Computed values

crystal & system & functional & remark & vibrational frequency of Ar in the fixed host (lowest of three modes) [cm⁻¹] & vibrational frequency of Ar in the fixed host (middle of three modes) [cm⁻¹] & vibrational frequency of Ar in the fixed host (highest of three modes) [cm⁻¹] \\
\hline
additional Ar atom in a-MoN & in one cell, at the most stable site, with nearby atoms N 2.65, N 2.68, N 2.74, Mo 2.77, Mo 2.84, Mo 2.85, N 2.94, Mo 2.97, N 3.00, Mo 3.23, Mo 3.25, Mo 3.32, Mo 3.33, Mo 3.43, Mo 3.46 Å away & r²SCAN & a most stable site has a host atom moved to another place, and a lower one may have been missed; a learned potential made the glass & 163 & 202 & 270 \\